Formula	Case	Theory	Remark	Ga 1s XPS binding energy shift (initial-state approximation) referenced to the mean of all Ga sites in the defect-free film [eV]	Initial-state gallium 1s core-electron binding energy minus that of the same atom without the defect [eV]
amorphous InGaZnO4 (cooled at 3 K/ps)	Ga atom (bonded to 5 O; 3.06 Å from the defect) at an O vacancy holding one H (charge -1; as H on metal; the missing O was bonded to 1 In, 1 Ga and 2 Zn; nearest metals Zn at 1.6 Å, Zn at 1.9 Å, Ga at 2.2 Å, In at 2.6 Å and Ga at 3.0 Å)	DFT-r2SCAN	not checked against measurements; a learned potential made the glass; metals trap two of the electrons, and in HSE06 such forms are almost never as stable as charge +1; without the cell's charged background, about 0.2 eV higher per unit of positive charge; with the core hole its sign may differ	-0.12	-0.15
amorphous In-Ga-Zn oxide (In:Ga:Zn = 1:3:2)	Ga atom (bonded to 4 O and 1 H; to 5 O without the defect; 1.82 Å from the defect) at an O vacancy holding two H (charge 0; as two H on metals; the missing O was bonded to 1 Ga and 3 Zn; nearest metals Ga at 1.8 Å, Zn at 2.0 Å, Zn at 2.2 Å, Zn at 2.2 Å and Ga at 3.0 Å)	DFT-r2SCAN	not checked against measurements; a learned potential made the glass; with the core hole its sign may differ	-0.12	-0.15
amorphous gallium-zinc oxide (1:1 Ga:Zn)	Ga atom (bonded to 4 O; to 5 O without the defect; 3.51 Å from the defect) at an O vacancy holding one H (charge +1; as H on metal; the missing O was bonded to 1 Ga and 3 Zn; nearest metals Zn at 1.7 Å, Zn at 1.8 Å, Zn at 2.6 Å, Ga at 3.2 Å and Ga at 3.2 Å)	DFT-r2SCAN	not checked against measurements; a learned potential made the glass; includes a lasting rearrangement of the glass; without the cell's charged background, about 0.2 eV higher per unit of positive charge; with the core hole its sign may differ	0.31	0.20
amorphous form of Ga$_2$O$_3$	Ga atom (bonded to 4 O; 3.39 Å from the defect) at interstitial H (charge +1; as a hydroxyl; nearest metals Ga at 2.4 Å, Ga at 2.5 Å, Ga at 3.0 Å, Ga at 3.3 Å and Ga at 3.4 Å)	DFT-r2SCAN	not checked against measurements; a learned potential made the glass; without the cell's charged background, about 0.2 eV higher per unit of positive charge; with the core hole its sign may differ	0.31	0.12
amorphous In-Ga oxide (In:Ga = 3:1)	Ga atom (bonded to 4 O; 2.88 Å from the defect) at interstitial H (charge -1; as a hydroxyl; nearest metals In at 2.4 Å, In at 2.5 Å, In at 2.6 Å, Ga at 2.9 Å and In at 2.9 Å)	DFT-r2SCAN	not checked against measurements; a learned potential made the glass; it may ionize in a larger cell; metals trap two of the electrons, and in HSE06 such forms are almost never as stable as charge +1; without the cell's charged background, about 0.2 eV higher per unit of positive charge; with the core hole its sign may differ	0.13	0.21
amorphous gallium-zinc oxide (5:1 Ga:Zn)	Ga atom (bonded to 4 O; to 5 O without the defect; 3.09 Å from the defect) at interstitial H (charge -1; as a hydroxyl; nearest metals Ga at 2.6 Å, Zn at 2.7 Å, Ga at 3.1 Å, Ga at 3.2 Å and Ga at 3.3 Å)	DFT-r2SCAN	not checked against measurements; a learned potential made the glass; metals trap two of the electrons, and in HSE06 such forms are almost never as stable as charge +1; includes a lasting rearrangement of the glass; without the cell's charged background, about 0.2 eV higher per unit of positive charge; with the core hole its sign may differ	0.05	-0.04
amorphous oxide with a metal composition of In:Ga:Zn = 1:2:1	Ga atom (bonded to 4 O; 3.52 Å from the defect) at an O vacancy (charge 0; the missing O was bonded to 3 Ga; nearest metals Ga at 1.6 Å, Ga at 1.8 Å, Ga at 2.4 Å, Zn at 2.7 Å and Ga at 3.5 Å)	DFT-r2SCAN	not checked against measurements; a learned potential made the glass; with the core hole its sign may differ	0.08	0.25
amorphous indium-gallium oxide (1:1 In:Ga)	Ga atom (bonded to 5 O; 2.72 Å from the defect) at an O vacancy holding two H (charge +2; as one H on metal and a hydroxyl; the missing O was bonded to 1 In and 2 Ga; nearest metals Ga at 1.6 Å, In at 2.1 Å, Ga at 2.7 Å, Ga at 3.0 Å and In at 3.2 Å)	DFT-r2SCAN	not checked against measurements; a learned potential made the glass; without the cell's charged background, about 0.2 eV higher per unit of positive charge; with the core hole its sign may differ	0.25	0.20